Computed values

[Cr(NH$_3$)$_4$(H$_2$O)$_2$]³⁺(aq) ⇌ [Cr(NH$_3$)$_4$(OH)(H$_2$O)]²⁺(aq) + H⁺(aq) by ωB97M-V/SMD//B3LYP-D4 with no outer waters and a literature proton hydration energy (remark: this method missed its lab check; the method's mean absolute error on like measurements is 4.1 log units) → pKa at 25 °C -1.2, standard Gibbs energy of reaction at 25 °C -6.6 kJ/mol
the aqueous equilibrium [Ta(C2O4)(OH)3(H2O)] ⇌ [Ta(C2O4)(OH)4]⁻ + H⁺, ligand, in any protonation state: oxalate by ωB97M-V/SMD//B3LYP-D4 with 12 explicit outer waters plus a DLPNO-CCSD(T) correction found without them (remark: the same calculation in ωB97M-V/SMD missed its lab check; the method's mean absolute error on like measurements is 1.9 log units) → pKa at 25 °C 1.0
aqueous reaction of [VO$_2$Cl$_2$]⁻ with H$_2$O to give [VO$_2$Cl$_2$(OH)]²⁻ and H⁺ by PBE0-D3(BJ)/SMD//B3LYP-D4 with no outer waters and a literature proton hydration energy (remark: the same calculation in ωB97M-V/SMD missed its lab check; the method's mean absolute error on like measurements is 4.1 log units) → pKa at 25 °C 14.3
aqueous reaction of [WO$_2$(C$_4$H$_4$O$_6$)(OH)]⁻ with H$_2$O to give [WO$_2$(C$_4$H$_3$O$_6$)(OH)(H$_2$O)]²⁻ and H⁺, ligand, in any protonation state: L-tartrate by PBE0-D3(BJ)/SMD//B3LYP-D4 with no outer waters and a literature proton hydration energy (remark: the same calculation in ωB97M-V/SMD missed its lab check; the method's mean absolute error on like measurements is 4.1 log units) → pKa at 25 °C 4.1
acid ionization [FeF$_3$(H$_2$O)$_3$](aq) ⇌ H⁺(aq) + [FeF$_3$(OH)(H$_2$O)$_2$]⁻(aq) by r2SCAN-D4/SMD//B3LYP-D4 with 12 explicit outer waters (remark: the same calculation in ωB97M-V/SMD missed its lab check; the method's mean absolute error on like measurements is 2.6 log units) → pKa at 25 °C 3.4
acid ionization [MoOCl(OH)$_2$(H$_2$O)$_2$](aq) ⇌ H⁺(aq) + [MoOCl(OH)$_3$(H$_2$O)]⁻(aq) by PBE0-D3(BJ)/SMD//B3LYP-D4 with 12 explicit outer waters (remark: the same calculation in ωB97M-V/SMD missed its lab check; the method's mean absolute error on like measurements is 2.2 log units) → pKa at 25 °C 3.4
acid dissociation [Ru(C$_6$H$_6$O$_7$)(H$_2$O)$_4$]⁺(aq) ⇌ [Ru(C$_6$H$_5$O$_7$)(H$_2$O)$_3$](aq) + H$_2$O + H⁺(aq), ligand, in any protonation state: citrate by LC-ωPBE-D3(BJ)/SMD//B3LYP-D4 with no outer waters and a literature proton hydration energy (remark: the same calculation in ωB97M-V/SMD missed its lab check; the method's mean absolute error on like measurements is 4.1 log units) → pKa at 25 °C -3.7
the aqueous equilibrium [Zr(HPO4)(OH)2(H2O)3] ⇌ [Zr(HPO4)(OH)3(H2O)2]⁻ + H⁺, ligand, in any protonation state: phosphate by r2SCAN-D4/SMD//B3LYP-D4 with 12 explicit outer waters (remark: the same calculation in ωB97M-V/SMD missed its lab check; the method's mean absolute error on like measurements is 2.6 log units) → pKa at 25 °C 3.2
the aqueous equilibrium [Ge(C3H3O4)(OH)3] + H2O ⇌ [Ge(C3H2O4)(OH)3(H2O)]⁻ + H⁺, ligand, in any protonation state: malonate by LC-ωPBE-D3(BJ)/SMD//B3LYP-D4 with no outer waters and a literature proton hydration energy (remark: the same calculation in ωB97M-V/SMD missed its lab check; the method's mean absolute error on like measurements is 4.1 log units) → pKa at 25 °C 5.8
the aqueous equilibrium [WOF4(OH)]⁻ ⇌ [WO2F4]²⁻ + H⁺ by DLPNO-CCSD(T)/CBS//B3LYP-D4 plus ωB97M-V/SMD solvation with no outer waters and a literature proton hydration energy (remark: the same calculation in ωB97M-V/SMD missed its lab check; the method's mean absolute error on like measurements is 4.4 log units) → pKa at 25 °C 1.5
dissociation of [Ag(C$_6$H$_5$N$_3$)(H$_2$O)$_3$]⁺ into [Ag(C$_6$H$_4$N$_3$)(H$_2$O)], 2 H$_2$O and H⁺ in aqueous solution, ligand, in any protonation state: benzotriazole by DLPNO-CCSD(T)/CBS//B3LYP-D4 plus ωB97M-V/SMD solvation with no outer waters and a literature proton hydration energy (remark: the same calculation in ωB97M-V/SMD missed its lab check; the method's mean absolute error on like measurements is 4.4 log units; a structure keeps a stray imaginary mode) → pKa at 25 °C -1.0
the aqueous equilibrium [Sb(OH)(H2O)4]²⁺ ⇌ [Sb(OH)2(H2O)2]⁺ + H2O + H⁺ by DLPNO-CCSD(T)/CBS//B3LYP-D4 plus ωB97M-V/SMD solvation with no outer waters and a literature proton hydration energy (remark: the same calculation in ωB97M-V/SMD missed its lab check; the method's mean absolute error on like measurements is 4.4 log units) → pKa at 25 °C -10.0
proton dissociation step [MoF(H$_2$O)$_5$]^2+ <=> [MoF(OH)(H$_2$O)$_4$]^+ + H^+ in water by ωB97M-V/SMD//B3LYP-D4 with no outer waters and a literature proton hydration energy (remark: this method missed its lab check; the method's mean absolute error on like measurements is 4.1 log units) → pKa at 25 °C 1.0, standard Gibbs energy of reaction at 25 °C 5.8 kJ/mol
formation of [CdCl$_2$(OH)(H$_2$O)$_2$]⁻ from aqueous [CdCl$_2$(H$_2$O)$_4$] with release of H$_2$O and H⁺ by ωB97M-V/SMD//B3LYP-D4 with 12 explicit outer waters (remark: this method missed its lab check; the method's mean absolute error on like measurements is 1.6 log units) → pKa at 25 °C 9.3, standard Gibbs energy of reaction at 25 °C 53.1 kJ/mol
the aqueous equilibrium [Hf(OH)2(H2O)6]²⁺ ⇌ [Hf(OH)3(H2O)4]⁺ + H2O + H⁺ by ωB97M-V/SMD//B3LYP-D4 with no outer waters and a literature proton hydration energy (remark: this method missed its lab check; the method's mean absolute error on like measurements is 4.1 log units) → pKa at 25 °C -1.7, standard Gibbs energy of reaction at 25 °C -9.7 kJ/mol
aqueous equilibrium [Fe(C2H7NO)(H2O)5]³⁺ ⇌ [Fe(C2H6NO)(H2O)4]²⁺ + H2O + H⁺, ligand, in any protonation state: ethanolamine by LC-ωPBE-D3(BJ)/SMD//B3LYP-D4 with no outer waters and a literature proton hydration energy (remark: the same calculation in ωB97M-V/SMD missed its lab check; the method's mean absolute error on like measurements is 4.1 log units) → pKa at 25 °C -1.6